Computed values

Calculations on the isolated neutral Rb–Te diatomic system (head-on impact, CM-frame energies, lowest electronic state obtained) with scalar-relativistic PBE0 (remark: not checked against measurements) yield a classical turning point at 1000 eV of 0.695 Å and a classical turning point at 3000 eV of 0.4873 Å.
With ωB97M-V without VV10//ωB97X-D3(BJ), we obtain for gaseous Ru(C4H6) (name: (butadiene)ruthenium) a μ of 2.31 D.
With r2SCAN meta-GGA, we obtain for vacant O site near the boundary between non-crystalline Al₂O₃ and non-crystalline InGa₃Zn₂O₈ (2.6 Å into the amorphous InGa3Zn2O8 from interface 1, total charge +2, reaction: H in the O vacancy + H on a nearby anion → the vacancy + H2) (remark: one path at one site in one model; may include a change elsewhere in the stack; only H's modes are counted; not checked against measurements) a forward-barrier shift from zero-point motion with hydrogen of -0.137 eV, a zero-point correction to the forward migration or reaction barrier for ²H of -0.097 eV, a change in reverse barrier height due to zero-point energy, H case of -0.046 eV, a zero-point energy correction to the reverse barrier for deuterium of -0.032 eV, a ZPE(final state) − ZPE(initial state), H isotope of -0.091 eV and a zero-point energy correction to the reaction energy, with deuterium of -0.064 eV.
With PBEsol (partly with r2SCAN force constants) + T-matrix and Boltzmann transport, we obtain for a carbon-for-tin substitution in rutile SnO₂ (zero net charge, vacancy-interstitial-type complex with carbon off-center, concentration 1x10^20 cm^-3) (remark: the same calculation in r2SCAN missed its lab check) a lattice thermal conductivity perpendicular to the c axis at 300 K of 18.1 W/m·K and a κ_ph(300 K) along c of 24.2 W/m·K.
Calculations on the electron-induced loss of a singly charged sulfur cation from gas-phase IrS₃ leaving neutral IrS₂ and 2 free electrons with PBE0-D3(BJ)//ωB97X-D3(BJ) (remark: not checked against measurements) yield a thermochemical onset at 0 K of 14.31 eV.
Calculations on a Zn atom (bonded to 4 O; 3.53 Å from the defect) at an O vacancy holding two H (charge +2; as one H on metal and a hydroxyl; the missing O was bonded to 2 In and 1 Ga; nearest metals Ga at 1.7 Å, In at 2.1 Å, Zn at 3.2 Å, In at 3.3 Å and Zn at 3.4 Å) in amorphous InGaZnO_x (In/Ga/Zn molar ratio 5/1/6) with r2SCAN meta-GGA (remark: such values missed their lab check; a learned potential made the glass) yield a zinc-67 quadrupolar coupling C_Q of 18.8 MHz and an electric field gradient asymmetry parameter of 0.37.
Calculations on HfO₂ (Pca2₁) doped with Te at 12.5% of the cation sublattice (stress-free, single Hf₂₈Te₄O₆₄ special quasirandom structure, collective polarization reversal through the nonpolar tetragonal intermediate) with HSE06 on r2SCAN+rVV10 geometries (remark: the tetragonal structure is distorted) yield a calculated energy gap (at the transition state) of 4.5 eV.
With HSE06-D3(BJ)//r2SCAN+rVV10 with a ωB97M-V cluster correction, we obtain for the etch step (*Si)SiBr3 + HCl(g) → *SiH + SiBr3Cl(g) (HCl breaking the last Si-Si back bond) on Si(111), with one H on each top Si atom (1.15 nm² cell) (remark: not checked against measurements) a pre-reaction adsorption energy (negative = favorable) of -0.21 eV, a reaction energy ΔE_r (free reactants → free products) of -0.27 eV, a final-state energy relative to the separated reactants (products still adsorbed) of -0.58 eV and a desorption energy of the gas-phase product of 0.31 eV.